Calculations on As on Si's site in β-Si3N4 in P63/m (charge 0, spin 1/2, about Cs symmetry, nucleus: N with 2 Si at 1.75 Å and 1 As at 1.85 Å, 1.85 Å from the atom with the most spin) with DD-PBE0 on HSE06 geometries (remark: this charge is never the stable one) yield an isotropic part of the nitrogen-14 hyperfine tensor of 8.38 MHz, a ¹⁴N anisotropic hyperfine constant b (A∥ = a + 2b) of 1.56 MHz, a C_Q(¹⁴N) of -3.35 MHz and a Voronoi spin population of the atom of 0.027 electrons.
With HSE06, we obtain for the H_i-N_i complex in wurtzite aluminium nitride in #186 (charge +1, spin 1/2, about C1 symmetry, nucleus: N with 1 H at 1.03 Å, 1 N at 1.34 Å and 2 Al at 1.90 to 1.93 Å, part of the defect, 1.34 Å from the atom with the most spin) an isotropic part of the nitrogen-14 hyperfine tensor of 2.58 MHz, a ¹⁴N anisotropic hyperfine constant b (A∥ = a + 2b) of 11.6 MHz, a C_Q(¹⁴N) of 3.44 MHz, a η_Q of 0.04, a Voronoi spin population of the atom of 0.171 electrons and a site-projected net spin of s character (PAW sphere) of 0.003 electrons.